Simulation summary

According to r2SCAN meta-GGA, a (001) slab of FeCo4SiB2 in I4/mcm has a surface formation energy of 2.2 J/m^2.
At the r²SCAN+rVV10 level, Cu2Sn3SiN4 in P-421m shows a mass density of 5.22 g/cm^3, a ΔE vs. competing phases of 121 meV atom⁻¹, a cohesion energy of 4.48 eV/atom and a DOS(EF) of 0.20 per eV per atom.
According to r²SCAN+U, a (111) slab of SrLaMnSbO6 in Pc has a surface formation energy of 1.3 J/m^2.
According to r2SCAN meta-GGA, K2Na2VMo3O12 in P4mm has a mass density of 4.72 g/cm^3, a ΔE vs. competing phases of 46 meV atom⁻¹, a cohesion energy of 5.23 eV/atom and a DOS(EF) of 0.18 per eV per atom.